Q: What does DFT (r2SCAN) give for Au replacing La in rhombohedral perovskite AlLaO3?
A: The distance between Au and its nearest neighbor O in the +1 charge state is 2.05 Å, the Au displacement from the ideal lattice site, charge state +1 is 0.82 Å, the distance between Au and its nearest neighbor O in the 0 charge state is 2.08 Å, the Au displacement from the ideal lattice site, charge state 0 is 0.70 Å, the distance between Au and its nearest neighbor O in the -2 charge state is 2.55 Å and the Au displacement from the ideal lattice site, charge state -2 is 0.02 Å.

Task: estimate the hybrid DFT (HSE06) result for interstitial Au in cubic La2O3 (space group Ia-3) (remark: the guest may have taken a host atom's site; this charge state isn't settled).
Answer: distance between Au and its nearest neighbor O in the -1 charge state 2.49 Å and distance between Au and its nearest neighbor O in the -2 charge state 2.54 Å

Q: What does DFT (r2SCAN) give for Au at an interstitial site in tetragonal TiBaO3 (space group P4mm, #99) (remark: the perfect host is probably unstable at 0 K)?
A: The distance between Au and its nearest neighbor O in the +3 charge state is 1.99 Å and the distance between Au and its nearest neighbor O in the +1 charge state is 1.95 Å.

Q: What does DFT (r2SCAN) give for Au replacing Y in cubic Y2O3 (substitutional on Wyckoff letter d (multiplicity 24), surrounded by 6 oxygen atoms averaging 2.28 Å away)?
A: The distance between Au and its nearest neighbor O in the -4 charge state is 2.46 Å and the Au displacement from the ideal lattice site, charge state -4 is 1.36 Å.

Q: What does DD-RSH-CAM give for Au replacing Y in YAG (Al5Y3O12) (space group Ia-3d, #230)?
A: The distance between Au and its nearest neighbor O in the +2 charge state is 2.03 Å, the Au displacement from the ideal lattice site, charge state +2 is 0.08 Å, the distance between Au and its nearest neighbor O in the +1 charge state is 2.03 Å, the Au displacement from the ideal lattice site, charge state +1 is 0.03 Å, the distance between Au and its nearest neighbor O in the 0 charge state is 2.07 Å and the Au displacement from the ideal lattice site, charge state 0 is 0.01 Å.

Task: estimate the hybrid DFT (HSE06) result for Au replacing Mo in molybdite (MoO3).
Answer: distance between Au and its nearest neighbor O in the +1 charge state 1.90 Å, Au displacement from the ideal lattice site, charge state +1 0.53 Å, distance between Au and its nearest neighbor O in the 0 charge state 1.92 Å, Au displacement from the ideal lattice site, charge state 0 0.48 Å, distance between Au and its nearest neighbor O in the -3 charge state 1.93 Å and Au displacement from the ideal lattice site, charge state -3 0.16 Å